First-principles data

Formula; Symmetry; System; Functional; Remark; Result
nickel silicide NiSi₂; Fm3̄m, No. 225; vacancy-assisted Al migration, on Si's site, paired with a vacancy of Si; optB86b-vdW on r²SCAN geometries; "not checked against measurements; an upper bound; activation energies built on it missed their lab check"; "migration energy for three-dimensional diffusion 1.21 eV; peak energy of the highest impurity–vacancy exchange step, measured from the most strongly bound impurity–vacancy pair 1.03 eV"
beta-Si₃N₄ (0001) surface, 6.0 NH₂/nm² + 6.0 NH/nm²; -; "reaction N-SiH(NMe2)2* + NH2 → N-SiH(NH2)(NMe2)* + NMe2 (ligand's substitution by a radical; following N-H* + SiH(NMe2)3 → N-SiH(NMe2)2* + HNMe2; the grafted Si is bonded to one NH of the surface), 1.50 nm² cell"; rev-vdW-DF2//r²SCAN+rVV10; not checked against measurements; "net reaction energy including product desorption, from separated reactants to separated products -0.63 eV; energy change from separated reactants to products still adsorbed on the surface -1.02 eV; E_des (product) 0.39 eV"